DFT results

Within r²SCAN+rVV10, CeNdO2Br2 (P4mm) is found to have a volume per atom of 20.5 Å3/atom.

Within hybrid DFT (HSE06), the V_O–H_i center in rutile TiO2 (P42/mnm) (remark: sensitive to the host's soft mode; the atom fills the vacancy) is found to have a total magnetic moment in charge state +1 of 0 Bohr magnetons and a total magnetic moment in charge state 0 of 1 Bohr magnetons.

Within r²SCAN+rVV10 with HSE06 band edges, the Ga_i defect in tetragonal CaGa2Se4 (I422) (in the growth that favours it most) is found to have an E_form (EF at midgap) of 0.94 eV.

Within DFT (r2SCAN), the (103) surface of Ag4Cu3F10 (I4/mmm) (ending in F over Ag) is found to have a work function of 6.02 eV.

The Ti_Hf–V_Si center in tetragonal HfSiO4 (I41/amd) was studied in hybrid DFT (HSE06) (remark: the host may rearrange around Ti_Hf–v_Si(-5); Ti_Hf–v_Si(-5) may not be converged; Ti_Hf–v_Si can rearrange into a lower defect; v_Si(-4) may not be converged; v_Si can rearrange into a lower defect), where its binding energy of the complex for Fermi energy at the conduction band edge (> 0 is attractive) equals -1.75 eV.

Within DFT (r2SCAN), the (010) surface of NbNiB (Cmcm) (ending in Ni over Nb) is found to have a work function of 4.96 eV.

V on Cd's site in Cd4TeSe2S (I-42m) was studied in r²SCAN+rVV10 with HSE06 band edges, where its emission linewidth at 300 K for hole capture by the 0 charge state equals 0.32 eV.

Within DFT (r2SCAN), a small electron polaron in K2NiF4-type Sr2TiO4 (remark: no self-trapped carrier was found) is found to have a polaron stabilization energy of 0.00 eV.